First-principles data

* Ir self-diffusion along the coincidence interface of Ir(111) with N-terminated wurtzite AlN(000-1), 4:3 lattice match, 30° rotation, strains of 1% and 1% in AlN: DFT-r2SCAN (remark: this method missed its lab check; an idealized interface) Ir vacancy formation energy 1.83 eV, energy required to form an Ir self-interstitial 0.57 eV
* Ir self-diffusion along the coincidence interface of Ir(111) with TiN(001), 16:11 lattice match, 4.3° rotation, strains of 3.6% and 0.3% in TiN: DFT-PBEsol (remark: the same calculation in r2SCAN missed its lab check; an idealized interface) Ir vacancy formation energy 1.40 eV, energy required to form an Ir self-interstitial 3.68 eV
* Ir self-diffusion along the coincidence interface of Ir(111) with Si-terminated 3C-SiC(111), 4:3 lattice match, 30° rotation, strains of 1.9% and 1.9% in SiC: DFT-PBEsol (remark: the same calculation in r2SCAN missed its lab check; an idealized interface) Ir vacancy formation energy 1.52 eV, energy required to form an Ir self-interstitial 3.60 eV